DFT results

* a-HfO2 functionalized with OH at 6.7 groups/nm², Cl atom (bonded to Ge; accepting an H bond from O; one of 3 alike) of intact adsorbed GeCl4, adsorbed at a surface density of 0.84 × 10¹⁴ per cm²: r²SCAN on r²SCAN+rVV10 geometries (remark: one small patch, and a learned potential made the glass; at best metastable, as a reacted form is lower) Bader charge on Cl in the ground state -0.58 e, Bader charge on Cl in the core-hole state, including the charge of the hole 0.07 e, extra electrons in the adsorbate's Bader volumes with the core hole relative to the ground state (overestimate of charge transfer) 0.16, spread of the Cl 2p3/2 initial-state shifts across like atoms (highest minus lowest) 0.14 eV
* hydroxylated (0001) surface of hexagonal La2O3 with 10.0 OH groups per nm², Cl atom (bonded to Hf) of intact adsorbed HfCl4, adsorbed at a surface density of 0.83 × 10¹⁴ per cm²: r²SCAN on r²SCAN+rVV10 geometries (remark: one of several forms of this termination; the surface is metastable, as it has a lower form; a bond of the surface opens; a little less sure, as it converged slowly) Bader charge on Cl in the core-hole state, including the charge of the hole 0.06 e, extra electrons in the adsorbate's Bader volumes with the core hole relative to the ground state (overestimate of charge transfer) 0.20
* SiO2(101) (α-cristobalite, single SiOH: 4.9 nm⁻²), Cl atom (in C6H18ClSb2Si2; bonded to Sb) of the adsorbed product of the step O-SbCl2* + Sb(SiMe3)3 → O-SbCl(Sb(SiMe3)2)* + SiMe3Cl (earlier: SbCl3 binds at O-H and loses Cl as HCl), adsorbed at a surface density of 0.61 × 10¹⁴ per cm²: r²SCAN on r²SCAN+rVV10 geometries (remark: the product may have lower forms; less sure, as electrons probably drifted into a level that the hole pulls down) Bader charge on Cl in the core-hole state, including the charge of the hole 0.05 e, extra electrons in the adsorbate's Bader volumes with the core hole relative to the ground state (overestimate of charge transfer) 0.13
* NbAl3 (I4/mmm, no. 139), Cl at a vacancy trap on the Al sublattice, most stable Al vacancy site, Cl with 4 Nb and 8 Al neighbors: r²SCAN QTAIM atomic charge q(Cl) -0.93 e, Cl Bader volume 17.8 Å³